{"formula": "germanium ad-atom on a single freestanding sheet of 2H-phase MoSe2", "xc": "dielectric-dependent range-separated hybrid r²SCAN", "most stable charge with Fermi level in mid gap [e]": 0.00, "highest stable charge [e]": 2, "lowest stable charge [e]": 0.00}